Computed values

the gas-phase reaction SiH3Br → SiH3 + Br
functional: a collision-limit estimate on PBE0-D3(BJ)
remark: not checked against measurements
log10 k<sub>∞</sub> (s⁻¹), upper bound, 200 °C: -24.8
log10 k<sub>∞</sub> (s⁻¹), upper bound, 300 °C: -17.6
log10 k<sub>∞</sub> (s⁻¹), upper bound, 400 °C: -12.5

NH<sub>2</sub>NH(a) → NHNH(a) + H(a) on the Mo(111) facet
functional: r2SCAN+rVV10//rev-vdW-DF2
remark: not checked against measurements
Δ<sub>r</sub>E for separately adsorbed species: -0.23 eV

amorphous In-Ga-Zn oxide (In:Ga:Zn = 1:2:1), O atom (bonded to 2 In and 1 Ga; 3.50 Å from the defect) at interstitial H (charge +1; as a hydroxyl; nearest metals In at 2.7 Å, Ga at 2.9 Å, In at 2.9 Å, Ga at 3.2 Å and Ga at 3.3 Å)
functional: HSE06 on r2SCAN geometries
remark: such values missed their lab check; a learned potential made the glass; includes a lasting rearrangement of the glass
C_Q (e²qQ/h) of ¹⁷O: -4.43 MHz

gaseous IrO2F, name: fluorodioxoiridium
functional: r2SCAN-D4//ωB97X-D3(BJ)
remark: not checked against measurements; the double hybrid and the other functionals disagree
IP_vert: 10.69 eV